First-principles data

crystal; symmetry; theory; result
CsMnFeCl6; P312; r²SCAN+U+rVV10; "VB effective density of states at 300 K 7.9e+20 cm^-3; VB1–VB2 splitting in the spin channel of the VBM 0.00 eV; separation of the valence-band edges of the two spin channels 0.89 eV"
Sc₄IrGa₃; Pmm2, No. 25; r2SCAN; "interband part of Im ε(ω) at a photon energy of 3 eV 13; interband part of Im ε(ω) at a photon energy of 5 eV 9.2"